First-principles data

crystal & system & theory & remark & result \\
\hline
amorphous indium-gallium oxide (1:2 In:Ga) & Ga atom (bonded to 5 O at 1.86 to 2.07 Å), defect-free, quenched sample 4 & LAK on r2SCAN geometries & such values missed their lab check; a learned potential made the glass; the sign means little, as η is near 1 & quadrupole coupling C_Q of ⁷¹Ga -26.7 MHz \\
amorphous gallium-zinc oxide (2:1 Ga:Zn) & Ga atom (bonded to 5 O; 3.54 Å from the defect) at interstitial H (charge -1; as H on metal; nearest metals Zn at 1.7 Å, Ga at 1.7 Å, Ga at 2.8 Å, Ga at 3.0 Å and Ga at 3.4 Å) & LAK on r2SCAN geometries & such values missed their lab check; a learned potential made the glass; usually not the lowest form at this charge & quadrupole coupling C_Q of ⁷¹Ga -20.2 MHz \\
amorphous oxide with a metal composition of In:Ga:Zn = 1:4:1 & Ga atom (neighbours O at 1.83, 1.89 and 1.91 Å; H at 1.55 Å; nearest metal Zn at 3.12 Å; 1.55 Å from the defect) at an O vacancy with one H 2.5 Å away (charge +1; as H on metal; the missing O was bonded to 3 Ga; the metals nearest to the vacant site are Ga at 1.8 Å, Ga at 2.2 Å, Ga at 2.3 Å, Zn at 2.8 Å and Ga at 3.1 Å) & r2SCAN & such values missed their lab check; a learned potential made the glass & quadrupole coupling C_Q of ⁷¹Ga -27.0 MHz; field-gradient asymmetry η 0.67 \\
amorphous Ga-Zn oxide (Ga:Zn = 5:1) & Ga atom (bonded to 5 O at 1.83 to 2.25 Å), defect-free, quenched sample 4 & LAK on r2SCAN geometries & such values missed their lab check; a learned potential made the glass & quadrupole coupling C_Q of ⁷¹Ga 24.6 MHz \\
amorphous indium-gallium oxide (1:5 In:Ga) & Ga atom (bonded to 5 O; 3.74 Å from the defect) at an O vacancy (charge +2; the missing O was bonded to 1 In and 2 Ga; nearest metals Ga at 1.7 Å, Ga at 2.3 Å, In at 2.5 Å, Ga at 3.0 Å and Ga at 3.2 Å) & r2SCAN & such values missed their lab check; a learned potential made the glass & quadrupole coupling C_Q of ⁷¹Ga 15.7 MHz; field-gradient asymmetry η 0.55 \\
amorphous oxide with a metal composition of In:Ga:Zn = 3:2:1 & Ga atom (bonded to 4 O; 3.48 Å from the defect) at an O vacancy holding one H (charge -1; as H on metal; the missing O was bonded to 1 In, 2 Ga and 1 Zn; nearest metals Ga at 1.8 Å, Ga at 2.2 Å, In at 2.5 Å, Ga at 3.0 Å and Zn at 3.2 Å) & LAK on r2SCAN geometries & such values missed their lab check; a learned potential made the glass; it may ionize in a larger cell; metals trap two of the electrons, and in HSE06 such forms are almost never as stable as charge +1; includes a lasting rearrangement of the glass & quadrupole coupling C_Q of ⁷¹Ga -11.7 MHz \\
Ga$_{2}$O$_{3}$ with an amorphous structure & Ga atom (bonded to 4 O at 1.81 to 1.85 Å), defect-free, quenched sample 7 & LAK on r2SCAN geometries & such values missed their lab check; a learned potential made the glass & quadrupole coupling C_Q of ⁷¹Ga -9.1 MHz \\
amorphous In-Ga oxide (In:Ga = 1:1) & Ga atom (bonded to 5 O at 1.88 to 1.98 Å), defect-free, quenched sample 7 & r2SCAN with semicore states & such values missed their lab check; a learned potential made the glass & quadrupole coupling C_Q of ⁷¹Ga 8.8 MHz \\
amorphous In-Ga-Zn oxide (In:Ga:Zn = 1:2:1) & Ga atom (bonded to 4 O; 3.17 Å from the defect) at interstitial H (charge -1; as a hydroxyl; nearest metals In at 2.7 Å, In at 2.9 Å, Ga at 3.1 Å, Ga at 3.2 Å and In at 3.2 Å) & LAK on r2SCAN geometries & such values missed their lab check; a learned potential made the glass; metals trap two of the electrons, and in HSE06 such forms are almost never as stable as charge +1; includes a lasting rearrangement of the glass & quadrupole coupling C_Q of ⁷¹Ga 9.3 MHz \\
amorphous gallium-zinc oxide (1:2 Ga:Zn) & Ga atom (bonded to 4 O; 3.84 Å from the defect) at an O vacancy (charge +2; the missing O was bonded to 1 Ga and 3 Zn; nearest metals Zn at 2.3 Å, Zn at 2.8 Å, Zn at 3.3 Å, Zn at 3.3 Å and Zn at 3.6 Å) & r2SCAN & such values missed their lab check; a learned potential made the glass; includes a lasting rearrangement of the glass & quadrupole coupling C_Q of ⁷¹Ga 12.5 MHz; field-gradient asymmetry η 0.85 \\
amorphous oxide with a metal composition of In:Ga:Zn = 1:3:6 & Ga atom (bonded to 4 O; 3.59 Å from the defect) at interstitial H (charge -1; as H on metal; nearest metals Zn at 1.7 Å, Ga at 1.9 Å, Zn at 2.1 Å, Ga at 2.4 Å and Zn at 2.9 Å) & r2SCAN & such values missed their lab check; a learned potential made the glass; usually not the lowest form at this charge & quadrupole coupling C_Q of ⁷¹Ga -9.1 MHz; field-gradient asymmetry η 0.83 \\
amorphous In-Ga-Zn oxide (In:Ga:Zn = 2:1:2) & Ga atom (bonded to 5 O at 1.84 to 2.10 Å), defect-free, quenched sample 6 & r2SCAN with semicore states & such values missed their lab check; a learned potential made the glass & quadrupole coupling C_Q of ⁷¹Ga -23.7 MHz \\
amorphous gallium-zinc oxide (1:1 Ga:Zn) & Ga atom (with a share of the trapped electrons; neighbours O at 1.85, 1.86 and 1.94 Å; nearest metal Ga at 2.31 Å; 1.98 Å from the defect) at an O vacancy holding one H (charge -1; as H on metal; the missing O was bonded to 2 Ga and 1 Zn; nearest metals Ga at 1.4 Å, Ga at 2.0 Å, Zn at 2.0 Å, Ga at 3.3 Å and Ga at 3.5 Å) & LAK on r2SCAN geometries & such values missed their lab check; a learned potential made the glass; metals trap two of the electrons; includes a lasting rearrangement of the glass; the sign means little, as η is near 1 & quadrupole coupling C_Q of ⁷¹Ga 25.5 MHz; field-gradient asymmetry η 0.95 \\
amorphous oxide with a metal composition of In:Ga:Zn = 2:3:1 & Ga atom (bonded to 5 O; 3.62 Å from the defect) (the lower in coupling of 2 such) at an O vacancy (charge 0; the missing O was bonded to 1 In and 2 Ga; nearest metals In at 1.3 Å, Ga at 1.8 Å, Ga at 2.4 Å, In at 3.3 Å and Zn at 3.5 Å) & HSE06 on r2SCAN geometries & such values missed their lab check; a learned potential made the glass & quadrupole coupling C_Q of ⁷¹Ga -11.1 MHz \\
amorphous oxide with a metal composition of In:Ga:Zn = 3:1:1 & Ga atom (bonded to 4 O; 3.73 Å from the defect) at an O vacancy (charge +2; the missing O was bonded to 2 In and 2 Zn; nearest metals Zn at 2.2 Å, In at 2.5 Å, Zn at 2.6 Å, In at 2.7 Å and Zn at 3.6 Å) & HSE06 on r2SCAN geometries & such values missed their lab check; a learned potential made the glass & quadrupole coupling C_Q of ⁷¹Ga 12.1 MHz \\
amorphous oxide with a metal composition of In:Ga:Zn = 1:3:2 & Ga atom (neighbours O at 1.87, 1.91, 1.94 and 1.96 Å; H at 1.82 Å; nearest metal Zn at 3.11 Å; 1.82 Å from the defect) at interstitial H (charge -1; as H on metal; nearest metals Ga at 1.8 Å, In at 2.1 Å, Ga at 2.5 Å, Zn at 2.6 Å and Ga at 2.6 Å) & HSE06 on r2SCAN geometries & such values missed their lab check; a learned potential made the glass; usually not the lowest form at this charge & quadrupole coupling C_Q of ⁷¹Ga 16.9 MHz; field-gradient asymmetry η 0.44 \\
amorphous InGaZnO4 of low density (4.75 g/cm³) & Ga atom (neighbours O at 1.82, 1.87, 2.04 and 2.12 Å; H at 1.69 Å; nearest metal Zn at 2.72 Å; 1.67 Å from the defect) at an O vacancy holding one H (charge +1; as H on metal; the missing O was bonded to 2 In and 1 Ga; nearest metals Ga at 1.7 Å, In at 2.2 Å, In at 2.3 Å, Ga at 3.0 Å and Zn at 3.1 Å) & r2SCAN & such values missed their lab check; a learned potential made the glass & quadrupole coupling C_Q of ⁷¹Ga 16.3 MHz; field-gradient asymmetry η 0.49 \\
amorphous oxide with a metal composition of In:Ga:Zn = 1:1:4 & Ga atom (neighbours O at 1.83, 1.85 and 1.87 Å; H at 1.61 Å; nearest metal Zn at 3.02 Å; 1.61 Å from the defect) at an O vacancy holding one H (charge +1; as H on metal; the missing O was bonded to 2 Ga and 2 Zn; nearest metals Ga at 1.8 Å, Ga at 1.9 Å, Zn at 2.5 Å, Zn at 2.7 Å and Zn at 3.3 Å) & LAK on r2SCAN geometries & such values missed their lab check; a learned potential made the glass; includes a lasting rearrangement of the glass & quadrupole coupling C_Q of ⁷¹Ga 9.7 MHz; field-gradient asymmetry η 0.64 \\
amorphous In-Ga oxide (In:Ga = 2:1) & Ga atom (bonded to 5 O; 3.18 Å from the defect) at an O vacancy (charge +2; the missing O was bonded to 2 In and 1 Ga; nearest metals In at 2.2 Å, In at 2.2 Å, Ga at 2.9 Å, In at 3.1 Å and Ga at 3.2 Å) & HSE06 on r2SCAN geometries & such values missed their lab check; a learned potential made the glass & quadrupole coupling C_Q of ⁷¹Ga -10.0 MHz \\